DFT results

Within r2SCAN+rVV10, the reaction PhPO3H2 → C6H6O3P* + H* (by O-H scission; PhPO3H2 = phenylphosphonic acid) on clean (110) surface of molybdenum (1.12 nm² surface unit cell) is found to have a O-H distance at the transition state (a bond that the reaction breaks) of 1.18 Å, a lower bound on the transition state's imaginary frequency of 1062 cm-1 and a zero-point correction to the transition-state energy (relative to the separated reactants) of -0.28 eV.